## Tl₂YLaS₄ (space group P2/m), (001) in-plane biaxial strain of +2.4%
DSH results
theoretical energy band gap: 2.67 eV

## H₅NCl₂ (space group Imm2), P = 8 GPa
HSE06+D3 results
lowest zone-center optical phonon frequency (negative if imaginary): 144.6 1/cm